DFT results

Within r2SCAN on r2SCAN+rVV10 geometries, intact adsorbed SiH2 on clean (110) surface of molybdenum (coverage 0.89 per nm²) (remark: at best metastable, as a reacted form is lower) is found to have a Φ (with adsorbate) of 4.60 eV. Reacted Cl2 (split into 2 × Cl (on Ti)) on TiN(111) with NH adsorbed at 100% of the lattice positions that the next N atoms would occupy (coverage 1.08 per nm²) was studied in r2SCAN on r2SCAN+rVV10 geometries (remark: an idealized termination; other products may be lower), where its Φ (with adsorbate) equals 4.79 eV. Reacted N2O (split into N2 (on Ta) and O (on Ta)) on clean (110) surface of tantalum (coverage 0.81 per nm²) was studied in r2SCAN on r2SCAN+rVV10 geometries (remark: other products may be lower), where its Φ (with adsorbate) equals 4.56 eV. Intact adsorbed SiH(NMe2)3 on clean, distorted cubic TaN(100) surface (coverage 0.65 per nm²) was studied in r2SCAN on r2SCAN+rVV10 geometries (remark: the thin slab distorts; the surface is metastable, as it has a lower form), where its Φ (with adsorbate) equals 2.67 eV. Within r2SCAN on r2SCAN+rVV10 geometries, reacted SbH3 (split into H2Sb (on Cu) and H (on Cu)) on clean (111) surface of copper (coverage 1.14 per nm²) (remark: other products may be lower) is found to have a Φ (with adsorbate) of 4.48 eV. Within r2SCAN on r2SCAN+rVV10 geometries, intact adsorbed Mo(NtBu)2(NMe2)2 on clean (0001) surface of ruthenium (coverage 0.63 per nm²) (remark: partly dissociated, with a bond stretched by over 18%) is found to have a Φ (with adsorbate) of 3.48 eV. Intact adsorbed Hf(NEtMe)4 on clean (110) surface of tungsten (coverage 0.67 per nm²) was studied in r2SCAN on r2SCAN+rVV10 geometries, where its Φ (with adsorbate) equals 3.23 eV. Reacted CO2 (split into O (on Al) and CO (on Al)) on clean (111) surface of aluminum (coverage 0.91 per nm²) was studied in r2SCAN on r2SCAN+rVV10 geometries (remark: other products may be lower), where its Φ (with adsorbate) equals 4.14 eV.